Computed values

formula; symmetry; system; experiment; method; result
InAl2N3; Cm; -; -; PBE; "ρ 4.760 g cm⁻³; mean distance to the closest neighbouring atom 1.945 Å; lattice constant a 12.06 Å; unit-cell parameter b 3.255 Å; lattice parameter c 7.745 Å; β (conventional cell) 104.5 degrees"
HfVN2; P-6m2; -; -; LDA; "ρ 11.07 g cm⁻³; mean distance to the closest neighbouring atom 2.105 Å; lattice constant a 2.911 Å; lattice parameter c 5.265 Å; V-site bond length averaged over the 6 nearest neighbours 2.074 Å"
Y3ScO6; Cm; -; -; PBE; "ρ 5.085 g cm⁻³; mean distance to the closest neighbouring atom 2.183 Å; lattice constant a 13.04 Å; unit-cell parameter b 3.695 Å; lattice parameter c 6.120 Å; β (conventional cell) 115.5 degrees"
CaTaFe4; F-43m; +3% biaxial strain in the (001) plane; -; PBEsol; "ρ 8.818 g cm⁻³; mean distance to the closest neighbouring atom 2.535 Å; shortest Fe–neighbor distance in the first coordination shell 2.407 Å; distance from iron to the furthest atom in its first coordination sphere 2.526 Å; lattice strain perpendicular to the (001) planes -3.383 %"
Ga5InN6; P4/mmm; -; -; PBEsol; "ρ 7.545 g cm⁻³; mean distance to the closest neighbouring atom 2.074 Å; lattice constant a 3.061 Å; lattice parameter c 12.86 Å; Ga-site bond length averaged over the 6 nearest neighbours 2.146 Å"
Lu2Pd2Sn; P4/mbm; -; -; r2SCAN; "ρ 10.84 g cm⁻³; mean distance to the closest neighbouring atom 2.826 Å; lattice constant a 7.590 Å; lattice parameter c 3.623 Å; Sn-site bond length averaged over the 14 nearest neighbours 3.283 Å"
β-tin Si; I41/amd; -; Si (Fd-3m): density = 2.3 g/cm³ (bulk); PBE; "ρ 3.040 g cm⁻³; mean distance to the closest neighbouring atom 2.504 Å; lattice constant a 4.834 Å; lattice parameter c 2.626 Å; Si-site bond length averaged over the 6 nearest neighbours 2.545 Å"
CaMnCo10; P6/mmm; -; -; PBE; "ρ 7.132 g cm⁻³; mean distance to the closest neighbouring atom 2.472 Å; lattice constant a 4.799 Å; lattice parameter c 7.989 Å; Mn-site bond length averaged over the 18 nearest neighbours 2.993 Å"